DFT results

Pt3Te2 (R32) by mBEEF -> electronic density of states near the Fermi level (within about 0.2 eV) 0.291 states/eV per atom
La2PtCuAl4 (Amm2) by DFT (LDA) -> electronic density of states near the Fermi level (within about 0.2 eV) 0.394 states/eV per atom
RuNiCu (Imm2), at 10 GPa by rev-vdW-DF2 -> average volume per atom 11.7 A^3/atom
B3 BeTe, +2.4% uniaxial deformation along [110], cell otherwise fixed by GLLB-SC -> hole conductivity effective mass (directional harmonic mean) 0.307 m_e
Nb3W (Immm) by DFT-HSE06 -> frequency of the lowest Γ-point optical mode (negative values denote imaginary frequencies) 144.1 cm-1
Ti10B5CSi4 (Pm), +0.5% axial strain in the [100] direction by DFT-PBEsol -> electronic density of states near the Fermi level (within about 0.4 eV) 0.489 states/eV per atom, strain energy per atom 0.093 meV per atom, axial stress under uniaxial loading (tensile positive) 0.738 GPa
Ca2TiO4 (I4/mmm) by HSE03 -> calculated lowest direct bandgap 3.537 eV
Ga5AlP2Sb4 (C2), -0.8% biaxial strain in the (001) plane by DFT-HSE06 -> calculated bandgap energy 1.30 eV
purple plague (AuAl2), (111) plane strained biaxially by +1% by EAM (force field) -> strain energy per atom -7.202 meV per atom, average in-plane stress (σ_xx + σ_yy)/2 (tensile > 0) -3.830 GPa
Pd4In2SnSb (Pm) by HSEsol -> calculated bandgap energy 0.00 eV
InGaSb2 (P4/mmm), +3% uniaxial strain along [110] by SCAN -> electronic density of states near the Fermi level (within about 0.2 eV) 0.570 states/eV per atom, average v_F 8.947 10⁵ m/s
WAu4 (I4/mmm) by DFT-HSE06 -> average volume per atom 16.9 A^3/atom
YbPt (Pm-3m), +2.4% biaxial strain in the (111) plane, other dimensions held by DFT-r2SCAN (remark: doubtful) -> average v_F 0.337 10⁵ m/s
Zr2OsCo (R-3m), under biaxial strain of +3% in the (110) plane, other dimensions fixed by HISS (remark: not the ground state) -> net magnetization 0.00 μB/atom
Ca4Cu2S5O (C2/m) by DFT-r2SCAN (remark: doubtful: it includes the strain energy of another functional's geometry) -> heat of formation -1.71 eV atom⁻¹
RbNaLiNiO2 (I-4m2) by DFT-r2SCAN -> electronic density of states near the Fermi level (within about 0.2 eV) 0.800 states/eV per atom, spin polarisation in the vicinity of the Fermi level -100 %, maximum atom-resolved spin moment 0.787 μ_B
Mo3Pt12Al (P4/mmm), on the lattice of Cr3Pt12Al by PBEsol+DMFT -> largest long-lived d-shell local moment in the paramagnetic state 0.916 μ_B, largest instantaneous d-electron local moment 1.995 μ_B, quasiparticle mass enhancement factor m*/m_b 1.317
Ba3Ag2P4 (C2/m) by DFT-HSE06 -> heat of formation -0.78 eV atom⁻¹
ordered Mo0.5W0.5S1.75Te0.25 (P3m1), +1.6% uniaxial deformation along [11-20], cell otherwise fixed by rev-vdW-DF2 (remark: doubtful: the gap is so narrow that the bands may be inverted) -> hole conductivity effective mass (directional harmonic mean) 1.129 m_e
Ta2Se5 (Pmmn), (001) plane strained biaxially by -2% by r2SCAN+D3(BJ) -> effective mass of electrons 0.39 m_e
MnAgCu2 (R-3m), pressurized to 15 GPa by SevenNet-l3i5 (machine-learned potential) -> average volume per atom 12.6 A^3/atom
Zr2Fe3Ni (R-3m) by DFT-PBEsol (remark: not the ground state) -> electronic density of states near the Fermi level (within about 0.2 eV) 1.107 states/eV per atom, spin polarisation in the vicinity of the Fermi level -4.61 %, maximum atom-resolved spin moment 1.140 μ_B
Li7Cu (Cmmm) by AM05 (remark: doubtful) -> electronic density of states near the Fermi level (within about 0.2 eV) 0.388 states/eV per atom
WNi2 (Cmcm) by DFT-r2SCAN -> calculated bandgap energy 0.00 eV
Cu2HgGeSeS2Te (Cm) by DFT-PBEsol -> Debye temperature Θ_D from the average sound velocity 232.3 K
MgIrSn2 (Cmcm), +3% axial strain in the [001] direction by DFT-r2SCAN -> longest Ir–neighbour distance in the first coordination sphere 2.902 Å, mean transverse strain ε_trans -0.869 %
Ca5Ga4Ge (P4/mmm), constrained to the Ca5Ga4Sn lattice by DFT-r2SCAN -> electronic density of states near the Fermi level (within about 0.2 eV) 0.425 states/eV per atom
TaMn2Ga (P4/mmm), +1.2% biaxial strain in the (001) plane by vdW-DF-cx -> net magnetization 0.49 μB/atom
ZnGaAlSe4 (I-4) by optB86b-vdW -> hole conductivity effective mass (directional harmonic mean) 0.361 m_e
Pd5Ni4 (Immm), FM spin arrangement by DFT-PBEsol -> calculated bandgap energy 0.00 eV
MgCuAlTe3 (Cm) by DFT-PBEsol (remark: doubtful) -> hole conductivity effective mass (directional harmonic mean) 0.292 m_e
AgPtCuAl5 (P4mm), +1.5% uniaxial deformation along [001], cell otherwise fixed by WC -> electronic density of states near the Fermi level (within about 0.2 eV) 0.296 states/eV per atom